Compound; Case; Method; Remark; Ionic dipole moment per unit volume from formal charges [μC/cm2]
perovskite SrZrO3 with 2 Sc substituting for Zr and 1 O vacancy per 8 formula units; Pm-symmetry configuration, lowest in energy of those found, stress σ = 0, pseudocubic directions with c ≥ b ≥ a; GGA-PBEsol; "not checked against measurements; the cell is polar, so this may be a frozen ferroelectric's response; includes local shifts around the defects"; 2.3
(Y, F) co-substituted perovskite SrZrO3 (1 Y on Zr sites and 1 F on O sites per 8 formula units); lowest-energy configuration found, zero stress, space group P1, pseudocubic axes with a ≤ b ≤ c; DFT-LDA; "not checked against measurements; the cell is polar, so this may be a frozen ferroelectric's response; includes local shifts around the defects"; 1.4
BaTiO3 in the perovskite structure with 1 H_i and 1 Ti-site Ga per 8 f.u.; lowest-energy configuration found, zero stress, space group P1, pseudocubic axes with a ≤ b ≤ c; r2SCAN+rVV10; "not checked against measurements; the cell is polar, so this may be a frozen ferroelectric's response; includes local shifts around the defects"; 18.6
perovskite SrTiO3 with 4 Sr replaced by Ba in a supercell of 8 formula units; one quasi-random cell, (110) film clamped to the lattice of SrRuO3, space group Cc, pseudocubic axes a ≤ b; GGA-PBEsol; "not checked against measurements; functionals give different space groups; for one orientation of the dopants; the cell is polar, so this may be a frozen ferroelectric's response; omits the quantum motion that keeps real SrTiO3 non-polar; includes local shifts around the defects"; 17.3
rutile TiO2 with 1 Al for Ti and 1 interstitial H in 8 formula units; lowest arrangement found, (101) film clamped to the lattice of IrO2, space group P1, the ideal rutile cell's axes; DFT-LDA; "not checked against measurements; for one orientation of the dopants; the film keeps a shear from its dopants' order; undoped rutile TiO2 comes out much too soft; includes local shifts around the defects"; 7.7
(Bi, Sc) co-substituted perovskite BaTiO3 (2 Bi on Ba sites and 2 Sc on Ti sites per 8 formula units); single SQS realization, lattice and atoms fully relaxed at zero pressure, Cm, axes a_pc ≤ b_pc ≤ c_pc; GGA-PBEsol; "not checked against measurements; the cell is polar, so this may be a frozen ferroelectric's response; includes local shifts around the defects"; 40.6
perovskite SrTiO3 with 4 Ba for Sr in 8 formula units; one quasi-random cell, (111) film at -2% biaxial strain, space group Cc, pseudocubic axes a ≤ b ≤ c; r2SCAN+rVV10; "not checked against measurements; functionals disagree on whether it's polar; for one orientation of the dopants; the cell is polar, so this may be a frozen ferroelectric's response; omits the quantum motion that keeps real SrTiO3 non-polar; includes local shifts around the defects"; 12.7
perovskite KNbO3; (111) film at 0% biaxial strain, space group R3m, pseudocubic axes a ≤ b ≤ c; DFT-LDA; "not checked against measurements; functionals give different space groups; the cell is polar, so this may be a frozen ferroelectric's response"; 19.7